DFT results

formula, system, functional, remark, ¹⁷O quadrupolar coupling constant C_Q [MHz]
low-density a-InGaZnO4 model with ρ = 4.75 g·cm⁻³, "O atom (bonded to 3 In and 1 Zn; 3.64 Å from the defect) at interstitial H (charge -1; as a hydroxyl; nearest metals Zn at 2.3 Å, In at 2.6 Å, In at 2.7 Å, In at 2.8 Å and Ga at 2.9 Å)", HSE06 on r²SCAN geometries, "such values missed their lab check; a learned potential made the glass; metals trap two of the electrons, and in HSE06 such forms are almost never as stable as charge +1; includes a lasting rearrangement of the glass; the sign means little, as η is near 1", 1.90